Calculated properties

DFT-LDA run on AlCoVTi (F-43m), (110) slab, 4.2 Å thick film (remark: doubtful: it includes the strain energy of another functional's geometry) finished: surface energy = 2.43 J/m²
HSE06 hybrid DFT run on InZnAsTe (R3m), (11-20) slab, 4.3 Å thick film finished: surface energy = 0.33 J/m²